Formula  Space group  Case  Theory  Remark  Result
YCoAlGa  Cmc2₁  -  TM  -  density of states N(E) averaged over approximately EF ± 0.2 eV 0.751 states/eV per atom
PbHgZn2Te2Se2  P1  -  MACE-MPA-0 (machine-learned potential)  -  softest optical mode frequency at q = 0 (negative if unstable) 27.16 1/cm
Sc₅Co₄Pd  P4/mmm  biaxially strained by -1% in the (001) plane  r2SCAN  doubtful  strain energy per atom 2.212 meV per atom
TiTaCo4Ag2  P-4m2  -  LDA  -  V/N 13 Å^3/atom